compound	case	theory	remark	Fermi contact term of the C-13 hyperfine interaction on the highest-spin-density atom, charge state -2 [MHz]
a Si vacancy near the interface of nitrided SiO2 on the polar faces of 4H-SiC	0.6 Å into the 4H-SiC from interface 1, the Si face, (0001), of 4H-SiC against nitrided SiO2, at a site bonded to 3 C + 1 N	HSE06 hybrid DFT	one site in one model; this method missed its lab check	59.9